Calculated properties

Calculations on Sn on Si's site next to interstitial O in α-quartz SiO2 (P3221) (charge +2, spin 1, about C1 symmetry, nucleus: O with 1 O at 1.22 Å, part of the defect and with the most spin) with HSE06 yield an isotropic hyperfine parameter a for ¹⁷O of -39.3 MHz, a ¹⁷O dipolar hyperfine coupling T (A∥ = a_iso + 2T) of 56.2 MHz, a nuclear quadrupole coupling constant of ¹⁷O of -8.05 MHz, a quadrupole asymmetry parameter of 0.36, a ∫(ρ↑ − ρ↓) dV over the atom's Voronoi cell of 1.179 electrons and a s-projected spin magnetization within the atom's PAW sphere of 0.016 electrons.

Calculations on Zr on Al's site in alpha-Al2O3 (R-3c) (charge -1, spin 1, about C3 symmetry, nucleus: O with 3 Al at 1.81 to 1.97 Å and 1 Zr at 2.23 Å, 2.23 Å from the atom with the most spin, mean of 3 alike) with DD-PBE0 on HSE06 geometries yield an isotropic hyperfine parameter a for ¹⁷O of -1.75 MHz, a ¹⁷O dipolar hyperfine coupling T (A∥ = a_iso + 2T) of -1.04 MHz, a nuclear quadrupole coupling constant of ¹⁷O of 2.89 MHz and a ∫(ρ↑ − ρ↓) dV over the atom's Voronoi cell of 0.048 electrons.

Calculations on C at an interstitial site in monoclinic hafnium oxide (charge +3, spin 1/2, about C1 symmetry, nucleus: O with 1 C at 1.39 Å and 3 Hf at 2.24 to 2.30 Å, 1.39 Å from the atom with the most spin) with PBEsol on HSE06 geometries (remark: this charge is never the stable one) yield an isotropic hyperfine parameter a for ¹⁷O of -19.4 MHz, a ¹⁷O dipolar hyperfine coupling T (A∥ = a_iso + 2T) of -12.5 MHz, a nuclear quadrupole coupling constant of ¹⁷O of -7.01 MHz and a ∫(ρ↑ − ρ↓) dV over the atom's Voronoi cell of 0.073 electrons.

With DD-PBE0 on HSE06 geometries, we obtain for Ga-site vanadium in IGZO (P2/m, monoclinic) (Ga and Zn ordered in rows, charge +1, spin 1/2, about Cs symmetry, nucleus: O with 1 V at 1.86 Å, 1 Ga at 1.93 Å and 1 Zn at 2.04 Å, 1.86 Å from the atom with the most spin, mean of 2 alike) an isotropic hyperfine parameter a for ¹⁷O of 1.40 MHz, a ¹⁷O dipolar hyperfine coupling T (A∥ = a_iso + 2T) of -5.90 MHz, a nuclear quadrupole coupling constant of ¹⁷O of 5.18 MHz and a ∫(ρ↑ − ρ↓) dV over the atom's Voronoi cell of 0.020 electrons.